Calculated properties

Formula & Symmetry & System & Functional & Remark & Result \\
\hline
Al$_{2}$CrO$_{5}$ & Cmcm & - & r2SCAN with spin–orbit coupling & - & magnetic anisotropy constant 0.067 MJ/m³; magnetic anisotropy energy 0.033 meV per magnetic atom \\
Nb5Cr4Mn & P4/mmm & - & DFT-r2SCAN & - & Curie temperature 405 K; magnon bandwidth 606 meV \\
In0.1875Ga0.8125N/GaN on ZnO(10−10) & - & - & HSE06 with spin–orbit coupling & this method failed a lab check: barrier for holes & hole barrier from the first layer into the second 0.053 eV \\
η-Ti$_{4}$Ni$_{2}$O & - & - & PBE+D3 & - & spin moment of Ti 0.14 μB; spin moment of Ni 0.07 μB \\
CuSeO$_{4}$ & P$\bar{1}$ & at 300 K & DFT-r2SCAN & - & median lifetime (heat carriers along the best direction) 5.2 ps \\
interface of In$_{0.4375}$Al$_{0.3125}$Ga$_{0.25}$P with AlAs grown on GaAs(001) & - & - & HSE06 with spin–orbit coupling & - & electron barrier from the first layer into the second -0.148 eV \\
Ca4AuIn3 & P4/mmm & - & DFT-r2SCAN & - & field gradient Vzz (Au) -3.10 ×10²¹ V/m²; field gradient's asymmetry (Au) 0.00; quadrupole coupling size (Au) 41.0 MHz; highest NQR line (Au) 20.5 MHz \\
10H-SiC & P3m1 & hole carriers & HSE06 with spin–orbit coupling & - & Seebeck coefficient at 600 K (doping 1e+18 per cm³) 688 μV/K; Seebeck coefficient at 600 K (doping 1e+19 per cm³) 490 μV/K; Seebeck coefficient at 600 K (doping 1e+20 per cm³) 294 μV/K; Seebeck coefficient at 600 K (doping 1e+21 per cm³) 118 μV/K \\
Ag2ZnSiO4 & Pc & neutral Si vacancy, Si-rich & DFT-r2SCAN & - & unrelaxed formation energy 14.80 eV \\
CsKHg$_{2}$Sb$_{2}$ & P$\bar{3}$m1 & - & r2SCAN+rVV10 & - & field gradient Vzz (Hg) 46.1 ×10²¹ V/m²; field gradient's asymmetry (Hg) 0.00; quadrupole coupling size (Hg) 431 MHz; highest NQR line (Hg) 216 MHz \\
EuCoF6 & P-1 & - & DFT-HSE06 & - & calculated least direct gap 4.27 eV \\
C2/m Ga2O3(100) on Pm-3m CsPbBr3(100) & - & - & r2SCAN+rVV10 with HSE06 band edges & this method missed its lab check & conduction offset (film less substrate) 0.43 eV \\
hexagonal CdS(10$\bar{1}$0) covered by cubic C(100) & - & - & r2SCAN+rVV10 & - & interface dipole -0.04 eV \\
parawollastonite (CaSiO$_{3}$) & - & O$_\text{i}$ defect, in the growth that favours it most & r2SCAN with HSE06 band edges & - & formation energy with Fermi level at valence band top (charge +2) 0.62 eV \\
TlZnAsO$_{4}$ & P2$_{1}$ & - & DFT-r2SCAN & - & hole Frohlich coupling 11.5 \\
Ca2Rh3Ir2B4 & Fmmm & 193Ir Mössbauer spectrum & DFT-r2SCAN & - & quadrupole splitting (Ir) 2.67 mm/s; field gradient Vzz (Ir) 17.3 ×10²¹ V/m²; field gradient's asymmetry (Ir) 0.14 \\